Calculated properties

Cu2S [P43212], +0.5% uniaxial strain along [110] by DFT (LDA) → average electron effective mass 0.25 m₀